Simulation summary

Calculations on Cu₃NaSe₂ (R3̄m) with PET-OMat-S (machine-learned potential) yield a frequency of the lowest Γ-point optical mode (negative values denote imaginary frequencies) of 26.30 cm^-1.

With PET-MAD-S 1.6 (machine-learned potential), we obtain for Mg₂PAs₃ (Cmc2₁) a frequency of the lowest Γ-point optical mode (negative values denote imaginary frequencies) of 47.66 cm^-1.

Calculations on Zn₄CdSe₄Te (R3m) with Stillinger-Weber (force field) yield a frequency of the lowest Γ-point optical mode (negative values denote imaginary frequencies) of 36.94 cm^-1.

Calculations on Zn₃Mg₄O₇ (R3̄m) with MACE-MPA-0+D3(BJ) (machine-learned potential) yield a frequency of the lowest Γ-point optical mode (negative values denote imaginary frequencies) of 69.85 cm^-1.

With SevenNet-0 (machine-learned potential), we obtain for ZnLa₂Si (P4/mmm) a frequency of the lowest Γ-point optical mode (negative values denote imaginary frequencies) of 21.74 cm^-1.

With DFT (PBEsol), we obtain for K2CdZnF6 (Fm-3m) a frequency of the lowest Γ-point optical mode (negative values denote imaginary frequencies) of -77.68 cm^-1.

Calculations on Ag₅Pt₃ (R3̄m) with PET-MAD-S 1.6 (machine-learned potential) yield a frequency of the lowest Γ-point optical mode (negative values denote imaginary frequencies) of 67.93 cm^-1.

With DFT (r2SCAN), we obtain for GeO₂ (P2₁/c) a frequency of the lowest Γ-point optical mode (negative values denote imaginary frequencies) of -54.83 cm^-1.